Formula	Symmetry	Theory	Fermi-surface-averaged spin splitting in r²SCAN [meV]
Ge1 Sb1 Te3	R3m	r²SCAN with spin-orbit coupling	43
Bi3 Pb1 Pt2	Pm	r²SCAN with spin-orbit coupling	103
Pt1 Sb1 Se1	P212121	r²SCAN with spin-orbit coupling	24
Ba3 Bi3 Pt2	Cm	r²SCAN with spin-orbit coupling	122
Au1 Ge1 Lu1	P63mc	r²SCAN with spin-orbit coupling	27
Ag1 Li2 Pb1	F-43m	r²SCAN with spin-orbit coupling	112
Mo1 Se4 Ta1	Pm	r²SCAN with spin-orbit coupling	145
Hf1 Mo1 Sb4	Cm	r²SCAN with spin-orbit coupling	67
Br1 I1 Ir2 Te2	Pmm2	r²SCAN with spin-orbit coupling	32
Ni1 Pd1 Si2	Pmc21	r²SCAN with spin-orbit coupling	12
TaWS4	Pmm2	r²SCAN with spin-orbit coupling	188
H1 Nb3 Sn1	Ama2	r²SCAN with spin-orbit coupling	15
Ir1 Li2 Si3	P63/mmc	symmetry alone (an inversion centre)	0.000
Bi1 Hg1 Sr1	P63mc	r²SCAN with spin-orbit coupling	144
Au1 Ba1 Ge1	P-6m2	r²SCAN with spin-orbit coupling	92
Mg1 Pb3	Immm	symmetry alone (an inversion centre)	0.000